{"formula": "Zn3Si2GeP6", "sg": "C2", "xc": "r²SCAN-L", "remark": "doubtful: it includes the strain energy of another functional's geometry", "mixing energy relative to ZnGeP₂ and ZnSiP₂ in the P4̄m2 structure [meV per atom]": -0.202}